Simulation summary

Task: estimate the r2SCAN on r2SCAN+rVV10 geometries result for an unsupported (111) nanosheet comprising 5 cationic layers of orthorhombic Pbcn-HfO<sub>2</sub> (indexed with a = 4.9 Å, b = 5.7 Å, c = 5.2 Å, coverage of 4 H<sub>2</sub>O per 48 Å² on each surface) (remark: not checked against measurements; some molecules are loosely bound and turn easily; sensitive to the arrangement of H).
Answer: magnitude of the vacuum potential step across the slab 0.42 eV

Task: estimate the r2SCAN on r2SCAN+rVV10 geometries result for a free-standing (100) slab of tetragonal (P42/nmc) ZrO<sub>2</sub> with 8 cation layers (indexed with a = 3.6 Å, b = 3.6 Å, c = 5.2 Å, coverage of 2 H<sub>2</sub>O per 37 Å² on each surface) (remark: not checked against measurements; sensitive to the arrangement of H).
Answer: magnitude of the vacuum potential step across the slab 0.00 eV

Task: estimate the r2SCAN+rVV10 result for a freestanding Hf<sub>0.5</sub>Zr<sub>0.5</sub>O<sub>2</sub> membrane with (111) faces and 5 cation layers, derived from the monoclinic P21/c polymorph (Hf and Zr alternating plane by plane, 4 surface O swapped one-for-one for NH on each side of a cell of area 49 Å²) (remark: not checked against measurements; sensitive to the arrangement of H).
Answer: magnitude of the vacuum potential step across the slab 0.03 eV and IE shift vs. bare film (from bulk E<sub>v</sub>, avg. of both faces) -1.63 eV